crystal	symmetry	theory	mean Bader atomic volume of gold [Å^3]	mean Bader atomic volume of zinc [Å^3]	mean Bader atomic volume of antimony [Å^3]
Zn₂Au₈Sb	#12	r²SCAN	19.3	11.0	20.3